Simulation summary

| Compound | Functional | Remark | Result |
|---|---|---|---|
| niobium(110)/calcium scandate (001) | r²SCAN+rVV10 | this method failed a lab check: work of separation | ideal work of separation 1.90 J/m2 |
| P21/c MoO2(100) on I41/amd Zr9S2(101), fit 2 | r²SCAN+rVV10 | - | ideal work of separation 3.27 J/m2; shortest interatomic distance across the interface 2.05 Å; contact potential difference (CPD) 0.729 eV |
| zirconium diselenide (0001)/hexagonal boron nitride (0001) | r²SCAN+rVV10 | - | ideal work of separation 0.308 J/m2; shortest interatomic distance across the interface 3.43 Å; interface dipole potential 0.239 eV |
| lanthanum oxysulfide (0001)/RbHoSe₂(0001), coincidence cell 2 | r²SCAN+rVV10 | - | ideal work of separation 0.251 J/m2; shortest interatomic distance across the interface 3.17 Å; interface dipole potential 0.921 eV |
| Ti₂InN(0001)/iridium monosilicide (010) | r²SCAN+rVV10 | - | ideal work of separation 5.22 J/m2; shortest interatomic distance across the interface 2.49 Å; contact potential difference (CPD) -0.0554 eV |
| Nb₃Pt(111)/platinum ditelluride (0001) | r²SCAN+rVV10 | - | ideal work of separation 2.58 J/m2; shortest interatomic distance across the interface 2.75 Å; contact potential difference (CPD) -0.592 eV |
| Li(110) on C-ended W2C(110) (ζ-Fe2N structure) | r²SCAN+rVV10 | - | ideal work of separation 2.55 J/m2; work of adhesion (limited to the metal's work of cohesion) 1.10 J/m2; contact angle 0 °; interfacial separation 1.46 Å |
| niobium monoxide (100)/bcc tungsten(100) | r²SCAN+rVV10 | - | ideal work of separation 4.90 J/m2; shortest interatomic distance across the interface 2.23 Å; contact potential difference (CPD) -0.956 eV |